crystal, space group, system, theory, quadrupole coupling eQVzz/h of ⁶⁹Ga [MHz], net spin on the atom (in its Voronoi cell) [electrons]
wurtzite GaN, P63mc, "interstitial Fe, charge +1, spin 3/2, about C3v symmetry, nucleus: Ga with 4 N at 1.94 to 1.97 Å, 4.06 Å from the atom with the most spin, mean of 3 alike", PBEsol on HSE06 geometries, 7.40, 0.007